DFT results

fluorinated wurtzite ZnO(101̄0) slab, 11.9 F per nm², surface O atom (bonded to 2 Zn, and to Al of the adsorbate; 1.6 Å below the adsorbate-free surface's top heavy atom) beside reacted AlCl3 (split into AlCl2 (on F and O) and Cl (on Zn)), 0.75 nm⁻² coverage; r2SCAN+rVV10 (remark: the surface is metastable, as it has a lower form; other products may be lower); shortest O–Zn bond length 1.88 Å; maximum bond distance r_max(O–Zn) 1.96 Å; d(O–Al_ads) 1.78 Å